compound; space group; case; functional; remark; specific surface energy [J/m^2]
Pd3Sn4(10-11); #166; 11.0 Å slab; GGA-PBEsol; -; 0.86
cubic zinc dioxide(001); -; 9.8 Å slab; PBEsol+U; doubtful: it includes the strain energy of another functional's geometry; 0.72
HfTi2Si2; P4/mbm; (100) surface, 3.4 Å film; HSE; doubtful: it includes the strain energy of another functional's geometry; 2.64
Mo3MnAl2C2; P3m1; (11-20) surface, 4.4 Å film; PET-OMat-S (machine-learned potential); -; 2.41
wolframite-type magnesium molybdate(010); -; 5.7 Å slab; r²SCAN; -; 0.56
Sr2IrZn(11-20); #160; 10.8 Å slab; vdW-DF; doubtful: it includes the strain energy of another functional's geometry; 0.84
CsRbY2Se4; P-6m2; (11-20) surface, 10.4 Å film; SevenNet-0 (machine-learned potential); -; 0.44
Ta5NbMo6(001); #71; 20.3 Å slab; GGA-PBEsol; -; 2.99
Ti4MoC4; I4/m; (100) surface, 10.1 Å film; MACE-MPA-0 (machine-learned potential); -; 2.59
ordered Ba0.5Sr0.25Ca0.25(110); #99; 16.9 Å slab; PET-OMat-S (machine-learned potential); -; 0.24
FeCo2B; Pnma; (010) surface, 6.5 Å film; MACE-MPA-0 (machine-learned potential); -; 2.83
RhPd4(10-11); #166; 7.1 Å slab; r²SCAN; -; 1.86
La3Pt3Ni(100); #44; 4.0 Å slab; HSE; doubtful: it includes the strain energy of another functional's geometry; 1.02
Al4NP3(11-20); #160; 7.4 Å slab; r²SCAN; -; 0.64
TiV3C2P2(11-20); #156; 6.1 Å slab; HSE; doubtful: it includes the strain energy of another functional's geometry; 2.71
CdSn3Se4(10-10); #166; 6.0 Å slab; r²SCAN; -; 0.28